crystal & space group & case & functional & calculated smallest direct gap [eV] \\
\hline
CuInSi$_2$O$_6$ & R3, no. 146 & +1% (0001) biaxial strain, out-of-plane dimension fixed & HLE17 & 1.015 \\